Computed values

1. In1 Ir1 La1 O6 [P-31c, No. 163], (10-10) face, terminated by In (out of InIrO2), with 2 O, IrO2 (out of InIrO2), 2 O, 2 La, 2 O and InIrO2 beneath: DFT-r2SCAN filled surface states above valence top 0.12 eV, empty surface states below conduction bottom 0.32 eV, tensile surface stress averaged over directions 0.1 N/m
2. Cd1 Mg1 Se1 Te1 [R3m, No. 160], (11-20) face, Cd1 Mg1 Se1 Te1-terminated, with Cd1 Mg1 Se1 Te1 beneath, from the bulk band edges: r2SCAN+rVV10 electron affinity 3.94 eV
3. Se4 Sn5 Te1 [I4, No. 79], (130) face, Se4 Sn5 Te1-terminated, with Se4 Sn5 Te1 beneath: r2SCAN+rVV10 outer atoms move out from slab middle (Te) 0.10 Å
4. Sc2NiCuGa4 [Amm2], (100) surface, ending in Ga over Ga and ScNi and, on the other side, ending in ScCu over Ga: DFT-r2SCAN mean surface energy 1.66 J/m², mean tensile surface stress averaged over directions 0.5 N/m
5. Bi4 Ge1 S7 [Cm, No. 8], (010) face, Bi4 Ge1 S7-terminated, with Bi4 Ge1 S7 beneath, from the bulk band edges: DFT-HSE06 electron affinity 3.91 eV
6. Ca1 Ge1 Mg1 [Pnma, No. 62], substitutional Tm on the Ca site (Tm_Ca): DFT-HSE06 (remark: further charges may be stable; 4f levels left out) transition level above valence band (+1/0) 0.28 eV, transition level below conduction band (+1/0) 0.01 eV
7. Cu1 K1 S1 [Pnma, No. 62], vacant Cu site (Vac_Cu): r2SCAN+rVV10 with HSE06 band edges unpaired electrons (charge +1) 0.00, unpaired electrons (charge 0) 1, unpaired electrons (charge -1) 0.00
8. Cu1 S7 Si1 Y3 [P6_3, No. 173], Cu antisite on the Y site (Cu_Y), in the growth that favours it most: r2SCAN with HSE06 band edges (remark: further charges may be stable) formation energy with Fermi level at valence band top (charge -1) 2.60 eV, formation energy with Fermi level at valence band top (charge -2) 3.97 eV